{"formula": "4H-SiC", "sg": "P63mc", "case": "Mn on C's site, 4H polytype, quasi-cubic (k) C site, charge +2, 3 unpaired electrons, Mn relaxed off the site, like an interstitial beside a vacancy", "xc": "r2SCAN", "interatomic distance between Mn and the closest of the carbon atoms neighboring it or its unrelaxed position [Å]": 2.09, "Mn–C stretching force constant for the nearest C among the neighbors of Mn and of its initial site [eV/Å²]": 6.5, "distance r(Mn–C) for the 2nd to 3rd nearest of the C atoms adjacent to Mn or to its site before relaxation [Å]": 2.10, "Mn–C bond-stretching force constant k (2nd–3rd closest C among the neighbours of Mn and of its original site) [eV/Å²]": 6.1, "interatomic distance from Mn to each of its 3 nearest Si among the neighbours of Mn and of its original site [Å]": 2.20, "spring constant for stretching between manganese and each of the 3 closest silicon atoms adjacent to it or to its initial position [eV/Å²]": 12.4}